First-principles data

Formula  Space group  Method  Result
Sr2CuAg3Sn4  No. 115  r2SCAN meta-GGA  wavelength of the dip in R(λ) 520 nm; R_min at the reflectivity dip 33 %
NaScGa2Cl6  P21/c  r2SCAN+rVV10  shortest Sc–Cl distance 2.48 Å; shortest Na–Cl distance 2.74 Å; shortest Ga–Cl distance 2.85 Å